r2SCAN+rVV10 run on MgI2(0001)/Ag2BaSnS4(010) junction, fit 2 finished: work of separation (WoS) = 0.186 J/m2, minimum atom–atom distance between film and substrate = 3.74 Å, interfacial dipole = -0.200 eV
r2SCAN+rVV10 run on Pd(111)/monoclinic MoO2(010) junction, fit 4 finished: work of separation (WoS) = 1.42 J/m2, minimum atom–atom distance between film and substrate = 2.03 Å, work function of Pd minus that of MoO2 = -0.708 eV
r2SCAN+rVV10 run on CdF2(111)/Ca2SnO4(010) junction finished: work of separation (WoS) = 1.40 J/m2, minimum atom–atom distance between film and substrate = 2.20 Å, interfacial dipole = 1.59 eV
r2SCAN+rVV10 run on Nb2GaC(0001)/AlGaN2(100) [wurtzite (11-20)] junction (remark: this method failed a lab check: work of separation) finished: work of separation (WoS) = 3.30 J/m2
r2SCAN+rVV10 run on FeSe2(101)/BaZrO3(100) junction finished: work of separation (WoS) = 0.655 J/m2, minimum atom–atom distance between film and substrate = 2.95 Å, interfacial dipole = -0.204 eV
r2SCAN+rVV10 run on Cu(111)/Ni2In3(0001) junction finished: work of separation (WoS) = 2.27 J/m2, minimum atom–atom distance between film and substrate = 2.55 Å, work function of Cu minus that of Ni2In3 = 0.594 eV
r2SCAN+rVV10 run on P-62m Pt2Ge(10-10) on Fm-3m Cu(110) finished: work of separation (WoS) = 3.18 J/m2, minimum atom–atom distance between film and substrate = 2.28 Å, work function of Pt2Ge minus that of Cu = 0.542 eV
r2SCAN+rVV10 run on AlF3(01-12)/NiWO4(010) junction finished: work of separation (WoS) = 0.694 J/m2, minimum atom–atom distance between film and substrate = 2.01 Å, interfacial dipole = 0.168 eV